DFT results

Compound  Space group  System  Functional  Remark  Result
MgMoPd6  #123  copper incorporated on the palladium sublattice (Cu_{Pd}) (next to 4 Mo and 8 Pd), 1 out of 24  r2SCAN  -  near-EF spin polarization 31.68 %
Eu5Pd2(001) slab  #15  3.8 Å thick film  PBEsol  -  near-EF spin polarization 78.04 %; highest spin magnetic moment among all atomic sites 6.924 μ_B
CaV4O10  #6  zirconium incorporated on the vanadium sublattice (Zr_{V}) (site 1 of 4), 1 out of 8  HSE06  doubtful: the result may have an error that comes from the set-up or the analysis  near-EF spin polarization -49.92 %; total spin magnetic moment of the cell 1 μ_B
FeSi  Pm-3m  Ag substituting for Fe, 12.5% Ag  r2SCAN  -  near-EF spin polarization 62.34 %; total spin magnetic moment of the cell 3.304 μ_B; highest spin magnetic moment among all atomic sites 0.804 μ_B
L12 PtNi3  #221  magnesium incorporated on the platinum sublattice (Mg_{Pt}), 1 out of 8  OFR2  doubtful: the average over energy may be far from the value at the Fermi level itself, and can even change the other way  near-EF spin polarization -54.78 %
RbMnVBr6  #149  neutral interstitial hydrogen atom (H_{i}), supercell size: 27 atoms  r2SCAN  -  near-EF spin polarization 100 %; total spin magnetic moment of the cell 22 μ_B; highest spin magnetic moment among all atomic sites 4.588 μ_B
Hf2TiCrN4  I-4m2  (100) surface, 6.6 Å film  HSE03  doubtful  near-EF spin polarization -35.69 %
Mn4Co3Ni  I4/mmm  (100) surface, 4.0 Å film  r2SCAN  doubtful  near-EF spin polarization -36.10 %